## Cd2ZnSe2S (space group Cmc21), Be_i
r²SCAN+rVV10 results
net spin moment change of the simulation cell after inserting one beryllium atom: 0.00 Bohr magnetons